Calculated properties

At the SevenNet-l3i5+D3(BJ) (machine-learned potential) level, monoclinic SnKFI2 (space group No. 11) (biaxial ε∥ = +3%, (001) plane) (remark: doubtful: it relaxed to a cell whose proportions differ from the given one's by over 8%) shows an energy relative to the unstrained cell of 2.965 meV/atom and a mean in-plane stress, positive in tension of 0.480 GPa.

According to r²SCAN, rhombohedral SnSrF6 (space group No. 148) has a bulk modulus of 3 GPa.